A C dopant on an O site in Cu₂O in Pn3̄m was studied in DFT-r2SCAN (remark: this charge state isn't settled), where its nearest-neighbor C-Cu distance (charge state 0) equals 1.80 Å and its off-center displacement of C (charge state 0) equals 0.26 Å.